Q: What does PBE give for Ge3PbSi2Sn6 in C2, monoclinic?
A: The mean nearest-neighbour (NN) distance of silicon for a coordination number of 4 is 2.645 Å and the mean nearest-neighbour (NN) distance of lead for a coordination number of 4 is 2.896 Å.

Task: estimate the PBEsol result for GaNaO6Si2 clinopyroxene.
Answer: mean nearest-neighbour (NN) distance of silicon for a coordination number of 4 1.639 Å